Calculated properties

Within ωB97M-V//ωB97X-D3(BJ), gaseous Mo(CO)(CNMe) (name: carbonyl(methyl isocyanide)molybdenum) (remark: a ground state's spin is unsure) is found to have a vertical ionization potential of 6.35 eV.
the gas-phase dissociative ionization e⁻ + GeH3Me → GeH3 + CH3⁺ + 2 e⁻ was studied in ωB97M-V//ωB97X-D3(BJ) (remark: not checked against measurements), where its thermodynamic threshold (T = 0 K) equals 13.04 eV.
Within B2GP-PLYP-D3(BJ)//ωB97X-D3(BJ), the gas-phase dissociative ionization e⁻ + Ni(EtCp) → Ni + EtCp⁺ + 2 e⁻ (remark: not checked against measurements; a ground state's spin is unsure) is found to have a thermodynamic threshold (T = 0 K) of 10.58 eV.
Within r2SCAN-D4//ωB97X-D3(BJ), the gas-phase dissociative electron attachment e⁻ + Ge(allyl)Me3 → GeMe3⁻ + allyl (remark: not checked against measurements) is found to have a thermodynamic threshold (T = 0 K) of 1.34 eV.
Within rev-vdW-DF2, the band of the skeletal bend at CH bonded to two C (the lower in wavenumber of 2 such; one mode per cell) at the reacting site after the step O-H* + SiPh(OMe)3 → O-SiPh(OMe)2* + MeOH on α-cristobalite SiO2(101) with 4.9 single silanols per nm² (1.6 nm² cell) (remark: not checked against measurements; the product may have lower forms) is found to have an I_IR per cell (E ⊥ surface) of 0.1 km/mol.
Within LAK ΔSCF on r2SCAN geometries, an O atom (neighbours Zn at 1.89 Å (which has 4 O), Zn at 1.94 Å (4 O), Zn at 1.98 Å (4 O), Zn at 2.08 Å (4 O)) in amorphous In-Zn-O with In:Zn = 1:3 (melt-quench model no. 2, without defects) (remark: not checked against measurements; a learned potential made the glass) is found to have an O 1s core-level binding energy shift relative to the O average in the defect-free film of 0.54 eV.
A surface Ni atom (bonded to 6 Al and 4 Ni, and to C of the adsorbate; 0.1 Å below the adsorbate-free surface's top heavy atom; one of 2 alike) beside intact adsorbed CH2 on bare NiAl(110) (coverage 1.08 per nm²) was studied in r2SCAN+rVV10, where its minimum bond distance r_min(Ni–Al) equals 2.41 angstrom, its Ni-Al bond length (max) equals 2.53 angstrom, its minimum bond distance r_min(Ni–Ni) equals 2.64 angstrom, its maximum Ni–Ni bond length equals 2.99 angstrom and its d(Ni–C_ads) equals 2.03 angstrom.
Within rev-vdW-DF2, Nb on W's site beside an adatom of H in free-standing monolayer 2H-WSe2 (remark: the same atoms are lower as another defect; not checked against measurements) is found to have a pair binding energy for neutral pair from neutral constituents (> 0 is attractive) of 1.37 eV.